Computed values

r²SCAN run on ScNiRhIr [Pmmm] finished: CIELAB lightness L* = 81, CIELAB red-green coordinate a* = -2, CIELAB b* (+ yellow, − blue) = 0.00, CIELAB chroma C* = 2
r²SCAN run on Ti₄Rh₃Pt₂ [C2/m] finished: CIELAB lightness L* = 79, CIELAB red-green coordinate a* = 0.00, CIELAB b* (+ yellow, − blue) = 0.00, CIELAB chroma C* = 0.00
r²SCAN run on Rb₃Cu₈S₆ [C2/m] finished: CIELAB lightness L* = 54, CIELAB red-green coordinate a* = 0.00, CIELAB b* (+ yellow, − blue) = -6, CIELAB chroma C* = 6
r²SCAN run on LaFe₂B₂ [I4/mmm] finished: CIELAB lightness L* = 72, CIELAB red-green coordinate a* = -1, CIELAB b* (+ yellow, − blue) = -2, CIELAB chroma C* = 3
r²SCAN run on Ti6RhP2 [P-62m] finished: CIELAB lightness L* = 80, CIELAB red-green coordinate a* = 2, CIELAB b* (+ yellow, − blue) = 7, CIELAB chroma C* = 7
r²SCAN run on Ca₄YPd₅ [P4/mmm] finished: CIELAB lightness L* = 84, CIELAB red-green coordinate a* = -1, CIELAB b* (+ yellow, − blue) = 17, CIELAB chroma C* = 17
r²SCAN run on Pt₂CuIn₄ [R3̄m] finished: CIELAB lightness L* = 85, CIELAB red-green coordinate a* = 0.00, CIELAB b* (+ yellow, − blue) = 11, CIELAB chroma C* = 11
r²SCAN run on CoIrGa2 [Fm-3m] finished: CIELAB lightness L* = 79, CIELAB red-green coordinate a* = 2, CIELAB b* (+ yellow, − blue) = 7, CIELAB chroma C* = 8
r²SCAN run on YNiRuGa₂ [I4̄m2] finished: CIELAB lightness L* = 78, CIELAB red-green coordinate a* = -1, CIELAB b* (+ yellow, − blue) = 11, CIELAB chroma C* = 11
r²SCAN+rVV10 run on HgGeSe [P2₁/m] finished: CIELAB lightness L* = 77, CIELAB red-green coordinate a* = -2, CIELAB b* (+ yellow, − blue) = -1, CIELAB chroma C* = 2
r²SCAN run on LaFeAl₅ [P4/mmm] finished: CIELAB lightness L* = 80, CIELAB red-green coordinate a* = 1, CIELAB b* (+ yellow, − blue) = 3, CIELAB chroma C* = 4
r²SCAN run on TaRu₂Zn [P4/mmm] finished: CIELAB lightness L* = 78, CIELAB red-green coordinate a* = -2, CIELAB b* (+ yellow, − blue) = -6, CIELAB chroma C* = 7
r²SCAN run on VNiRuIr [Pmmm] finished: CIELAB lightness L* = 88, CIELAB red-green coordinate a* = -1, CIELAB b* (+ yellow, − blue) = 2, CIELAB chroma C* = 3
r²SCAN run on Zr₅SiBi₃ [P6₃/mcm] finished: CIELAB lightness L* = 77, CIELAB red-green coordinate a* = 1, CIELAB b* (+ yellow, − blue) = 5, CIELAB chroma C* = 5
r²SCAN run on RhPtAgSn [F4̄3m] finished: CIELAB lightness L* = 75, CIELAB red-green coordinate a* = 0.00, CIELAB b* (+ yellow, − blue) = 6, CIELAB chroma C* = 6
r²SCAN run on YZrCu₆ [Pmm2] finished: CIELAB lightness L* = 77, CIELAB red-green coordinate a* = 4, CIELAB b* (+ yellow, − blue) = 4, CIELAB chroma C* = 6
r²SCAN run on MoPd₄Au [Pmmm] finished: CIELAB lightness L* = 86, CIELAB red-green coordinate a* = 0.00, CIELAB b* (+ yellow, − blue) = -1, CIELAB chroma C* = 1
r²SCAN run on In₂Ga₁₇ [R3̄m] finished: CIELAB lightness L* = 95, CIELAB red-green coordinate a* = 0.00, CIELAB b* (+ yellow, − blue) = 0.00, CIELAB chroma C* = 0.00
r²SCAN run on TiNbPdAl [P4mm] finished: CIELAB lightness L* = 80, CIELAB red-green coordinate a* = 1, CIELAB b* (+ yellow, − blue) = 5, CIELAB chroma C* = 5
r²SCAN run on LaAu₄Ga₄ [P4₂/nmc] finished: CIELAB lightness L* = 83, CIELAB red-green coordinate a* = 0.00, CIELAB b* (+ yellow, − blue) = 0.00, CIELAB chroma C* = 0.00
r²SCAN run on Sr₂Pd₄InSi₃ [P4̄m2] finished: CIELAB lightness L* = 86, CIELAB red-green coordinate a* = -4, CIELAB b* (+ yellow, − blue) = 11, CIELAB chroma C* = 12
r²SCAN run on Zr₆NiAl₂ [P6̄2m] finished: CIELAB lightness L* = 79, CIELAB red-green coordinate a* = 1, CIELAB b* (+ yellow, − blue) = 2, CIELAB chroma C* = 3
r²SCAN run on Ti₆SiN₄ [Cmcm] finished: CIELAB lightness L* = 81, CIELAB red-green coordinate a* = -2, CIELAB b* (+ yellow, − blue) = 6, CIELAB chroma C* = 6
r²SCAN run on Sr₃Al₂Si₃ [Cmcm] finished: CIELAB lightness L* = 71, CIELAB red-green coordinate a* = -2, CIELAB b* (+ yellow, − blue) = 0.00, CIELAB chroma C* = 2